First-principles data

* Mg$_{5}$VO$_{6}$ (010) [C2/m, monoclinic], 13.4-Å-thick slab: PBEsol largest spin moment on one atom 2.272 μB
* MnFe$_{3}$Co [Cmmm, orthorhombic]: MEAM (force field) lowest optical phonon at the zone centre (negative if imaginary) 65.10 cm⁻¹
* Ti$_{5}$GeSi$_{2}$ [Ama2, orthorhombic]: PBEsol lattice constant a 5.096 Å, lattice constant b 7.439 Å, lattice constant c 12.87 Å
* LiSr$_{4}$Ta$_{3}$O$_{12}$ [Im$\bar{3}$m, cubic]: HSE06 lattice constant a 8.044 Å, density 6.968 g/cm³, mean distance to the nearest neighbour 2.135 Å, mean distance from Ta to its 6 nearest neighbours 1.975 Å
* Fe$_{5}$Co$_{6}$Ga [Immm, orthorhombic]: SevenNet-l3i5 (machine-learned potential) (remark: without LO-TO splitting) highest zone-center phonon 277 cm⁻¹
* Ca$_{5}$Zn$_{3}$ [Fmmm, orthorhombic], Ga-on-Zn substitution (site 2 of 3), 1/12 substitution: PBEsol density of states within about 0.4 eV of the Fermi level 0.901 states/eV per atom
* Ga5P3As2 [Cm], (010) surface, 3.9 Å film: r2SCAN ionization energy 5.68 eV
* B2 TiRu, As-on-Ti substitution, 1/16 substitution: HSE06 density of states within about 0.4 eV of the Fermi level 0.149 states/eV per atom